Cu8Se (I4/mmm), (100) facet, film 7.8 angstroms in thickness; PBEsol (remark: doubtful: the cells may differ in a second way, such as a distortion that only some of them made, so their differences needn't come from the stated change); WF 4.88 eV
Ta2NbWS8 (P3m1), neutral S vacancy (V_S) (site 8 of 8), 48-atom simulation cell; r2SCAN+rVV10; mean outward relaxation of the nearest neighbours around the defect -0.029 Å; largest displacement of a host atom 0.065 Å
Ti2Al3Pt3 (Pmmn); r2SCAN; V/N 15.3 Å³/atom
IrSbS (Pca21), (100) facet, film 9.0 angstroms in thickness; HISS; calculated band gap 1.01 eV
SrZnO2 (Pnma), (010) facet, film 8.3 angstroms in thickness; PBEsol; γ_surf 1.44 J/m2
TaNi3 (P63/mmc), (10-10) surface, 8.8 Å film; HSE06 (remark: doubtful: it includes the strain energy of another functional's geometry); γ_surf 2.52 J/m2
CoNiZnGe (F-43m), (110) facet, film 6.0 angstroms in thickness; BEEF-vdW; WF 4.98 eV
NaTaBr6 (C2/m), two-dimensional structure, 1L; r2SCAN+D3(BJ); electron affinity χ 4.95 eV
MgCu5Ga2 (P4/mmm), neutral O interstitial (O_i), 32-atom simulation cell; PBEsol; N(E) within ~0.4 eV of EF 0.260 states/eV per atom
SbSeCl (R-3m), two-dimensional structure, 2 monolayers; LDA; ionization potential (IP) 6.01 eV
V6RhPd (Pm-3), neutral Rh vacancy, 32-atom cell; HSE06; N(E) within ~0.4 eV of EF 0.753 states/eV per atom
Y8AsP3Te4 (R-3m), La at the Y position (La_Y) (next to 1 As, 2 P and 3 Te), 1 in every 16 substituted; PBEsol; N(E) within ~0.4 eV of EF 0.352 states/eV per atom
Ga5NAs4 (Imm2), (100) facet, film 7.7 angstroms in thickness; LDA; electron affinity χ 4.09 eV
GeS2 (P42/nmc), C at the S position (C_S), 1 in every 16 substituted; DD-r2SCANH; calculated largest energy gap near the Fermi level 2.000 eV; calculated highest occupied to lowest unoccupied eigenvalue gap 2.000 eV; net magnetic moment of the simulation cell (spin only) 2 Bohr magnetons; maximum site-projected spin moment 0.884 Bohr magnetons [experiment: undoped GeS2 (amorphous): optical gap = 3.2 eV (298 K, approximate)]
WMo4S10 (Cm), sheet, 2 layers; r2SCAN; CBM effective mass 0.42 m0
Cd4HgSe5 (I-4m2), (100) facet, film 8.6 angstroms in thickness; PBEsol; γ_surf 0.30 J/m2